| compound | space group | case | theory | remark | result |
|---|---|---|---|---|---|
| Heusler MnCo2Si | Fm-3m | silicon-site antimony (SbSi), 1 in 8 | LDA | - | density of states within about 0.4 eV of the Fermi energy 0.568 states/eV per atom; spin polarisation of the electronic states near the Fermi level 6.28 %; maximum local spin moment 2.919 μ_B |
| antiperovskite Na3TeH | - | - | PBEsol | - | compression modulus 25 GPa |
| Cu4Al | P-3m1 | - | LDA | - | density of states within about 0.2 eV of the Fermi energy 0.315 states/eV per atom |
| Sc2AlSe | R-3m | - | r2SCAN | - | lattice parameter along the a axis 3.634 Å; unit-cell parameter c 22.18 Å; mass per unit volume 3.847 g/cm3; mean NN distance 2.755 Å; average distance between Al and its 6 nearest neighbours 2.884 Å |
| Zn3Se2Te | Cc | (010) surface, 6.1 Å film | LDA | doubtful: it includes the strain energy of another functional's geometry | surface energy σ 0.47 J m-2 |
| ZrMnFeP2 | I-4m2 | neutral P vacancy, 25-atom cell | PBEsol+DMFT | - | maximum long-time d-shell magnetic moment in the paramagnetic phase 1.575 μ_B; largest instantaneous d-shell magnetic moment 2.393 μ_B |
| NiAl5 | P4/mmm | (110) surface, 7.9 Å film | HSE06 | doubtful | density of states within about 0.2 eV of the Fermi energy 0.361 states/eV per atom |
| LaMn2GeSi | I4mm | - | r2SCAN | - | density of states within about 0.2 eV of the Fermi energy 0.614 states/eV per atom; spin polarisation of the electronic states near the Fermi level -52.84 %; maximum local spin moment 3.880 μ_B |